Within r²SCAN with HSE06 band edges, interstitial H in Ca3Cu2Zn2As4 (P-3m1) (in the growth that favours it most) is found to have a formation energy (E$_F$ = E$_g$/2) of 0.93 eV.

Li on Sr's site in rock-salt SrS (Fm-3m) (in the growth that favours it most) was studied in r²SCAN+rVV10 with HSE06 band edges, where its formation energy (E$_F$ = E$_g$/2) equals 0.57 eV.

A substitutional boron dopant (BGe) in 4H-Ge (P6$_3$/mmc, #194) (4e site at (0, 0, 0.09), most favorable growth conditions for the defect) was studied in r²SCAN with HSE06 band edges, where its formation energy (E$_F$ = E$_g$/2) equals 0.64 eV.

Within r²SCAN+rVV10 with HSE06 band edges, an oxygen-on-chlorine substitution (OCl) in dysprosium aluminum chloride (DyAl$_3$Cl$_{12}$) (P3$_1$12, #151) (6c position, (x, y, z) = (0.28, 0.13, 0.38), growth chemical potentials minimizing the defect's E$_{form}$) is found to have a formation energy (E$_F$ = E$_g$/2) of 1.27 eV.

An oxygen vacancy defect (VO) in bismuth tungsten oxide (Bi$_6$WO$_{12}$) (R-3, #148) (18f (0.04, 0.2, 0.39), growth conditions giving the lowest defect formation energy) was studied in r²SCAN+rVV10 with HSE06 band edges (remark: further charges may be stable), where its formation energy (E$_F$ = E$_g$/2) equals 0.51 eV.

H on O's site in monoclinic HfO2 (P21/c) (site 4e at 0.43 0.17 0.66, in the growth that favours it most) was studied in r²SCAN with HSE06 band edges, where its formation energy (E$_F$ = E$_g$/2) equals -0.80 eV.

Within r²SCAN+rVV10 with HSE06 band edges, a tellurium-on-bismuth substitution (TeBi) in intermetallic CaAgBi (P6$_3$mc, #186) (at the chemical potential limit most favorable to the defect) is found to have a formation energy (E$_F$ = E$_g$/2) of 1.66 eV.

Within r²SCAN with HSE06 band edges, copper on the barium site (CuBa) in alpha-BaCu$_2$Se$_2$ (at the chemical potential limit most favorable to the defect) is found to have a formation energy (E$_F$ = E$_g$/2) of 0.27 eV.